Simulation summary

Crystal & Symmetry & System & Method & Remark & Substitution energy E_sub [eV] \\
\hline
TiTaSi & P31m & substitutional Sb impurity at the Si site (6-fold site), 1-in-9 replacement & optB86b-vdW & doubtful: it includes the strain energy of another functional's geometry & 2.05 \\
ordered Hf0.5Zr0.5S1.25Se0.75 & P3m1 & substitutional P impurity at the S site (site 5 of 5), 1-in-15 replacement & MS-PBEl & doubtful: it includes the strain energy of another functional's geometry & 2.86 \\
CV2 & P-3m1 & substitutional Au impurity at the vanadium site, 1-in-18 replacement & GGA-PBEsol & - & 2.86 \\
MoO3-II & P2_1/m & substitutional Ag impurity at the Mo site, 1-in-8 replacement & r²SCAN & doubtful: it includes the strain energy of another functional's geometry & 12.61 \\
Ni & Fm-3m & substitutional Nb, 1-in-27 replacement & MACE-MPA-0 (machine-learned potential) & - & -0.77 \\
ZnTe & F-43m & substitutional W impurity at the Zn site, 1-in-16 replacement & r²SCAN & - & 4.80 \\
VPt3 & Pm-3m & Zn substituting for Pt, 1 in 24 & GGA-PBEsol & - & 0.07 \\
Cd2Zn3Se5 & I-4m2 & Cu substituting for Zn (site 1 of 2), 1 in 9 & r²SCAN+SOC & doubtful: it includes the strain energy of another functional's geometry & 1.82 \\